First-principles data

At the PBEsol (partly with r²SCAN force constants) + T-matrix and Boltzmann transport level, Ti on Al's site in zinc-blende AlAs (F-43m) (charge +1, no free-carrier scattering, 1e20 defects/cm³) (remark: the same calculation in r2SCAN missed its lab check on dopants that give free carriers; the defect's scattering is probably a little low) shows a lattice thermal conductivity at room temperature with a boundary scattering length of 20 nm of 6.19 W m⁻¹ K⁻¹, a lattice thermal conductivity at room temperature with a boundary scattering length of 100 nm of 12.6 W m⁻¹ K⁻¹ and a lattice thermal conductivity at room temperature with a boundary scattering length of 1000 nm of 22.6 W m⁻¹ K⁻¹.